Computed values

DFT-r2SCAN predicts that Ca₂PdAu intermetallic in Fm3̄m, #225 has an elastic constant (C11) of 84.9 GPa, an elastic constant (C12) of 42.6 GPa and an elastic constant (C44) of 25.8 GPa. DFT-r2SCAN predicts that CrMnFe2 in P4mm has a net moment of 1.37 μB/atom. r2SCAN+rVV10 gives C8H24Cl2S2Sb2Sn in P21/c an electrons per atom (filled shells, Cl 3p) of 5.6 and a band centre from the valence band top (filled shells, Cl 3p) of -1.61 eV. r2SCAN+rVV10 gives cesium gold bromide (Cs₅AuBr₄) in I4/mmm, #139 a distance to the next valence band of 1.06 eV.